DFT results

Formula, System, Method, Remark, Result
Hf₀.₅Zr₀.₅O₂:Si (6.25 cat%) in the monoclinic P21/c phase, "clamped to the polar phase's (111) plane at -2% biaxial strain, in its own lowest orientation, one quasi-random Hf15Zr15Si2O64 cell", r2SCAN meta-GGA, not checked against measurements; the monoclinic phase is strongly distorted, "⟨ε^S⟩, static relative permittivity 22.0; static permittivity normal to the film at fixed strain, with its long axis at about 55° to the film's normal, its twofold axis at about 55° to the film's normal and the normal within its acute angle 20.3; ⟨ε∞⟩ 4.62; lowest principal low-frequency permittivity at constant strain, electronic plus ionic 16.0; intermediate principal low-frequency dielectric constant at constant strain, ionic plus electronic 21.9; largest principal static dielectric constant at fixed strain 28.2"
Hf₀.₅Zr₀.₅O₂:C (3.12 cat%) in the monoclinic P21/c phase, "stress-free, one quasi-random Zr16Hf15CO64 cell", r2SCAN meta-GGA, -, "⟨ε^S⟩, static relative permittivity 18.2; lowest principal low-frequency permittivity at constant strain, electronic plus ionic 15.5; intermediate principal low-frequency dielectric constant at constant strain, ionic plus electronic 19.0; largest principal static dielectric constant at fixed strain 20.0"
"Pca2₁ HfO₂ with 6.25% Gd on cation sites, compensated by vacancies on 1.56% of O sites", "(111) film at -3% biaxial strain, one quasi-random Hf30Gd2O63 cell", r²SCAN+rVV10, not checked against measurements, "⟨ε^S⟩, static relative permittivity 20.5; ε⊥ (static, normal to the film plane, fixed strain) 22.0; ⟨ε∞⟩ 4.71; static dielectric constant along the long a axis at fixed strain 17.9; constant-strain static dielectric constant, b-axis component 21.1; static dielectric constant along the polar c axis at fixed strain 22.5"
Hf₀.₅Zr₀.₅O₂ (Pca2₁) doped with Ge at 6.25% of the cation sublattice, "(111) film at 0% biaxial strain, one quasi-random Hf15Zr15Ge2O64 cell", DFT (PBEsol), not checked against measurements, "⟨ε^S⟩, static relative permittivity 25.3; ε⊥ (static, normal to the film plane, fixed strain) 26.1; ⟨ε∞⟩ 5.28; static dielectric constant along the long a axis at fixed strain 20.7; constant-strain static dielectric constant, b-axis component 27.9; static dielectric constant along the polar c axis at fixed strain 27.2"
dual cation-doped m-Hf₀.₅Zr₀.₅O₂ (P21/c) with Al on 6.25% and Y on 6.25% of cation sites and charge-compensating vacancies on 3.12% of O sites, "stress-free, one quasi-random Hf14Zr14Al2Y2O62 cell", HSE06 hybrid DFT, -, "⟨ε^S⟩, static relative permittivity 17.7; lowest principal low-frequency permittivity at constant strain, electronic plus ionic 15.7; intermediate principal low-frequency dielectric constant at constant strain, ionic plus electronic 18.2; largest principal static dielectric constant at fixed strain 19.3"
t-phase Hf₀.₅Zr₀.₅O₂ (space group P42/nmc) with 6.25 cation% Ce, "clamped to the polar phase's (111) plane at -2% biaxial strain, in its own lowest orientation, one quasi-random Hf15Zr15Ce2O64 cell", r2SCAN meta-GGA, "the same calculation in r2SCAN+rVV10 missed its lab check; the tetragonal cell is distorted, and is tetragonal only on average", "⟨ε^S⟩, static relative permittivity 26.8; clamped static out-of-plane κ for a fourfold axis about 55° to the film normal 24.4; lowest principal low-frequency permittivity at constant strain, electronic plus ionic 17.2; intermediate principal low-frequency dielectric constant at constant strain, ionic plus electronic 29.2; largest principal static dielectric constant at fixed strain 34.1"
dual cation-doped m-Hf₀.₅Zr₀.₅O₂ (P21/c) with La on 3.12% and Ga on 3.12% of cation sites and charge-compensating vacancies on 1.56% of O sites, "stress-free, one quasi-random Hf15Zr15LaGaO63 cell", r²SCAN+rVV10, -, "⟨ε^S⟩, static relative permittivity 19.1; lowest principal low-frequency permittivity at constant strain, electronic plus ionic 16.1; intermediate principal low-frequency dielectric constant at constant strain, ionic plus electronic 20.1; largest principal static dielectric constant at fixed strain 21.1"
"tetragonal (P42/nmc) phase of Hf₀.₅Zr₀.₅O₂ doped with Sr on 3.12% of cation sites, with 1.56% of the O sites vacant for charge compensation", "stress-free, one quasi-random Zr16Hf15SrO63 cell", r²SCAN+rVV10, "this method missed its lab check; the tetragonal cell is distorted, and is tetragonal only on average; functionals disagree widely; the atoms moved further after the cell was relaxed, which leaves some stress", "⟨ε^S⟩, static relative permittivity 37.4; lowest principal low-frequency permittivity at constant strain, electronic plus ionic 21.5; intermediate principal low-frequency dielectric constant at constant strain, ionic plus electronic 43.8; largest principal static dielectric constant at fixed strain 46.9"
tetragonal (P42/nmc) ZrO2 with Y on 12.5% of the cation sites and W on 6.25% of the cation sites, "stress-free, one quasi-random Zr26Y4W2O64 cell", HSE06 hybrid DFT, "the same calculation in r2SCAN+rVV10 missed its lab check; the tetragonal cell is distorted, and is tetragonal only on average", "⟨ε^S⟩, static relative permittivity 38.4; lowest principal low-frequency permittivity at constant strain, electronic plus ionic 22.8; intermediate principal low-frequency dielectric constant at constant strain, ionic plus electronic 41.1; largest principal static dielectric constant at fixed strain 51.3"
polar orthorhombic (Pca21) ZrO2 with Nd on 6.25% of the cation sites and compensating vacancies on 1.56% of the O sites, "(001) film at +2% biaxial strain, one quasi-random Zr30Nd2O63 cell", DFT (PBEsol), not checked against measurements, "⟨ε^S⟩, static relative permittivity 29.8; ε⊥ (static, normal to the film plane, fixed strain) 31.5; ⟨ε∞⟩ 5.44; static dielectric constant along the long a axis at fixed strain 24.2; constant-strain static dielectric constant, b-axis component 33.7; static dielectric constant along the polar c axis at fixed strain 31.5"
"Pca2₁ ZrO₂ with 18.8% Y on cation sites, compensated by vacancies on 4.69% of O sites", "stress-free, one quasi-random Zr26Y6O61 cell", DFT (PBEsol), the polar phase is strongly distorted; a more distorted form of the stress-free polar phase is lower, "⟨ε^S⟩, static relative permittivity 30.2; ⟨ε∞⟩ 5.22; static dielectric constant along the long a axis at fixed strain 24.1; constant-strain static dielectric constant, b-axis component 28.3; static dielectric constant along the polar c axis at fixed strain 38.2"
Pca21-phase ZrO₂ with germanium on 6.25% of its cation sites and charge-uncompensated vacancies on 1.56% of its O sites, "stress-free, one quasi-random Zr30Ge2O63 cell", DFT-LDA, not checked against measurements, "⟨ε^S⟩, static relative permittivity 27.8; ⟨ε∞⟩ 5.53; static dielectric constant along the long a axis at fixed strain 26.5; constant-strain static dielectric constant, b-axis component 27.8; static dielectric constant along the polar c axis at fixed strain 29.0"